Calculations on an O atom (neighbours Ga at 1.81 Å (which has 4 O), Zn at 1.87 Å (4 O), Zn at 2.07 Å (5 O); 2.63 Å from the defect) at an O vacancy (charge +2; the missing O was bonded to 2 Ga and 2 Zn; nearest metals Ga at 2.2 Å, Zn at 2.4 Å, Zn at 2.5 Å, Ga at 2.6 Å and Ga at 3.2 Å) in amorphous Ga-Zn-O with Ga:Zn = 1:1 with r2SCAN (remark: such values missed their lab check; a learned potential made the glass) yield a ¹⁷O quadrupolar coupling constant C_Q of 4.82 MHz and an EFG asymmetry parameter η of 0.26.
Calculations on an O atom (bonded to 1 In, 1 Ga and 1 Zn; 3.93 Å from the defect) at interstitial H (charge +1; as a hydroxyl; nearest metals Ga at 2.4 Å, Ga at 2.6 Å, In at 2.8 Å, In at 3.1 Å and Zn at 3.3 Å) in low-density a-InGaZnO4 (ρ = 5.24 g/cm³) with HSE06 on r2SCAN geometries (remark: such values missed their lab check; a learned potential made the glass; includes a lasting rearrangement of the glass) yield a ¹⁷O quadrupolar coupling constant C_Q of 6.08 MHz.
With r2SCAN, we obtain for an O atom (of a hydroxyl; neighbours In at 2.18 Å (which has 5 O), In at 2.22 Å (4 O), In at 2.59 Å (6 O); H at 0.991 Å; 0.99 Å from the defect) at an O vacancy holding two H (charge +2; as one H on metal and a hydroxyl; the missing O was bonded to 4 In; nearest metals In at 1.9 Å, In at 2.4 Å, In at 2.5 Å, In at 2.9 Å and Zn at 3.5 Å) in amorphous In-Zn-O with In:Zn = 2:1 (remark: such values missed their lab check; a learned potential made the glass) a ¹⁷O quadrupolar coupling constant C_Q of -4.12 MHz and an EFG asymmetry parameter η of 0.83.
Calculations on an O atom (bonded to 3 Ga; 3.03 Å from the defect) at interstitial H (charge -1; as a hydroxyl; nearest metals Ga at 2.4 Å, Ga at 2.5 Å, Ga at 2.6 Å, Ga at 2.8 Å and Zn at 3.0 Å) in amorphous Ga-Zn-O with Ga:Zn = 2:1 with HSE06 on r2SCAN geometries (remark: such values missed their lab check; a learned potential made the glass; metals trap two of the electrons; includes a lasting rearrangement of the glass) yield a ¹⁷O quadrupolar coupling constant C_Q of 6.03 MHz.
With HSE06 on r2SCAN geometries, we obtain for an O atom (bonded to 1 In and 2 Ga; 3.29 Å from the defect) at an O vacancy holding one H (charge +1; as H on metal; the missing O was bonded to 2 In and 2 Ga; nearest metals Ga at 1.9 Å, Ga at 2.4 Å, In at 2.4 Å, In at 2.8 Å and In at 3.4 Å) in amorphous In-Ga-Zn oxide (In:Ga:Zn = 2:3:1) (remark: such values missed their lab check; a learned potential made the glass) a ¹⁷O quadrupolar coupling constant C_Q of 5.74 MHz.
With LAK on r2SCAN geometries, we obtain for an O atom (bonded to 3 In and 1 Zn; 3.11 Å from the defect) at an O vacancy (charge +2; the missing O was bonded to 3 In; nearest metals In at 2.5 Å, In at 2.6 Å, In at 2.6 Å, In at 3.4 Å and In at 3.4 Å) in amorphous In-Zn-O with In:Zn = 5:1 (remark: such values missed their lab check; a learned potential made the glass) a ¹⁷O quadrupolar coupling constant C_Q of 3.00 MHz.
Calculations on an O atom (bonded to 1 Ga and 3 Zn; 3.81 Å from the defect) at interstitial H (charge +1; as a hydroxyl; nearest metals Ga at 2.5 Å, Zn at 2.5 Å, Zn at 2.8 Å, Ga at 3.0 Å and Zn at 3.3 Å) in amorphous Ga-Zn-O with Ga:Zn = 1:2 with LAK on r2SCAN geometries (remark: such values missed their lab check; a learned potential made the glass; includes a lasting rearrangement of the glass) yield a ¹⁷O quadrupolar coupling constant C_Q of 3.28 MHz.
With LAK on r2SCAN geometries, we obtain for an O atom (bonded to 3 In and 1 Ga; 3.56 Å from the defect) at an O vacancy holding two H (charge +2; as one H on metal and a hydroxyl; the missing O was bonded to 3 In and 1 Ga; nearest metals In at 2.1 Å, In at 2.2 Å, Ga at 2.4 Å, In at 2.4 Å and Ga at 3.7 Å) in amorphous oxide with a metal composition of In:Ga:Zn = 3:2:1 (remark: such values missed their lab check; a learned potential made the glass) a ¹⁷O quadrupolar coupling constant C_Q of 4.53 MHz.